## hexagonal YLuCo$_{6}$B$_{4}$ (#191)
WC results
remark: doubtful: it includes the strain energy of another functional's geometry
E$_{mix}$ (ref. YCo$_{3}$B$_{2}$ and LuCo$_{3}$B$_{2}$, both P6/mmm): 0.998 meV/atom